Calculations on a Se atom occupying an O lattice site in cubic In2O3 (charge-neutral) with DFT-PBEsol yield an on-site force constant of Se (softest direction) of 7.8 eV/Å², an on-site force constant of Se (intermediate direction) of 10.7 eV/Å² and an on-site force constant of Se (stiffest direction) of 23.1 eV/Å².
Calculations on a Se atom occupying an As lattice site in aluminum arsenide AlAs (charge state +1) with DFT (r2SCAN) yield an on-site force constant of Se (in any direction) of 7.5 eV/Å².
With DFT (r2SCAN), we obtain for a Se atom occupying a C lattice site in 4H-SiC (polytype: 4H, site: C (hexagonal), charge: +2 e) an on-site force constant of Se (softest direction) of 21.9 eV/Å², an on-site force constant of Se (intermediate direction) of 22.2 eV/Å² and an on-site force constant of Se (stiffest direction) of 22.2 eV/Å².